Compound & Symmetry & System & Method & Result \\
\hline
zinc-blende Si$_{0.5}$Ge$_{0.5}$ (110) & - & 7.9 Å film, hydrogen-capped & DFT-PBE & electron affinity 3.3 eV \\
molybdenum sulfoselenide (MoSeS) & C2/m, #12 & two-dimensional (2D) nanosheet, 2 layers & PBE+D3(BJ) & cleavage energy 0.6 J/m2 \\